First-principles data

[r²SCAN] NaCrSnS4 in Pm, No. 6: V/N = 22.1 Å³ per atom